Calculated properties

formula & space group & system & method & remark & result \\
\hline
monoclinic HfO2 & P21/c & La on Hf's site next to interstitial H, net spin 0 μB at charge 0 and 1 μB at charge -1 & HSE06 & one charge is never the lowest (negative U) & transition level above valence band (0/-1) 5.59 eV; transition level below conduction band (0/-1) 0.13 eV \\
CaF2 & Fm-3m & interstitial W & DD-RSH-CAM & a lower state may be missing; spin-orbit coupling matters here, and is left out; less sure for a partly filled d or f shell; the host's gap may be too wide; this method missed its lab check & transition level above valence band (+4/+3) 6.42 eV; transition level below conduction band (+4/+3) 6.93 eV; transition level above valence band (+3/+2) 7.78 eV; transition level below conduction band (+3/+2) 5.57 eV; transition level above valence band (+2/+1) 10.37 eV; transition level below conduction band (+2/+1) 2.98 eV \\
alpha-As2Te3 & #12 & interstitial C atom & HSE06 & a lower state may be missing; spin-orbit coupling matters here, and is left out; this method missed its lab check & transition level above valence band (+1/0) 0.49 eV; transition level below conduction band (+1/0) 0.27 eV \\
hexagonal La2O3 & - & Ru substitutional on La & HSE06 & less sure for a partly filled d or f shell; r2SCAN misplaces the host's 4f levels; the host's gap may be too narrow & transition level above valence band (+3/+2) 0.80 eV; transition level below conduction band (+3/+2) 4.47 eV; transition level above valence band (+2/0) 2.05 eV; transition level below conduction band (+2/0) 3.23 eV; transition level above valence band (0/-1) 3.07 eV; transition level below conduction band (0/-1) 2.20 eV \\